Calculated properties

r²SCAN gives W$_3$O$_8$ [Cmmm, No. 65] a ΔE$_f$ of -2.25 eV per atom. In the lab, W3O8 (monoclinic) shows a formation enthalpy of -2.143 eV/atom (298 K).
r²SCAN gives Mn$_2$PdRhTe$_2$ [P$\bar{4}$m2, No. 115] a ΔE$_f$ of -0.47 eV per atom.